Computed values

hafnium nitride in Fm-3m, substrate-free layer, 0.64 nm thick, parallel to the (110) plane, 4-atomic-layer-thick film
functional: r2SCAN
remark: magnetic here, unlike the bulk, perhaps spuriously; functionals differ widely on its moments
largest local magnetic moment on any atom: 0.41 μ_B
minimum local magnetic moment (negative if antiparallel to the largest): 0.00 μ_B
summed site magnetic moments Σm_i per 8-atom cell: 0.90 μ_B

ruthenium aluminide in Pm-3m, freestanding nanowire (growth direction [110], diameter 1.83 nm), 84-atom Al42Ru42 repeat unit
functional: r2SCAN
remark: magnetic here, unlike the bulk, perhaps spuriously; functionals differ widely on its moments
largest local magnetic moment on any atom: 1.57 μ_B
minimum local magnetic moment (negative if antiparallel to the largest): -1.57 μ_B
summed site magnetic moments Σm_i per 84-atom cell: 0.00 μ_B

ditantalum nitride in P-3m1, freestanding nanowire (growth direction [10-10], diameter 0.44 nm), 6-atom Ta4N2 repeat unit
functional: r2SCAN
remark: magnetic here, unlike the bulk, perhaps spuriously; functionals differ widely on its moments
largest local magnetic moment on any atom: 0.17 μ_B
minimum local magnetic moment (negative if antiparallel to the largest): 0.04 μ_B
summed site magnetic moments Σm_i per 6-atom cell: 0.76 μ_B

cobalt in P6_3/mmc, cleavage along a (0001) plane doped with Ta at Co sites, 4.78 Ta atoms/nm² (1 per 4 primitive surface cells), charge-neutral supercell, cleaved between atomic layers 1.98 Å apart
functional: PBEsol
largest local moment μ_max for a cleavage gap opened by 0.25 Å without relaxation: 1.72 μ_B
largest local moment μ_max for a cleavage gap opened by 0.45 Å without relaxation: 1.76 μ_B
largest local moment μ_max for a cleavage gap opened by 0.55 Å without relaxation: 1.78 μ_B
largest local moment μ_max for a cleavage gap opened by 0.65 Å without relaxation: 1.78 μ_B
largest local moment μ_max for a cleavage gap opened by 0.9 Å without relaxation: 1.80 μ_B
largest local moment μ_max for a cleavage gap opened by 1.4 Å without relaxation: 1.80 μ_B

niobium arsenide in I4_1md, substrate-free layer, 2.95 nm thick, parallel to the (001) plane, asymmetric slab of 20 atomic layers, ordered H adlayer (8.3 atoms/nm²) on the Nb-terminated top surface
functional: PBEsol on rescaled r2SCAN geometries
remark: functionals differ widely on its moments
largest local magnetic moment on any atom: 0.00 μ_B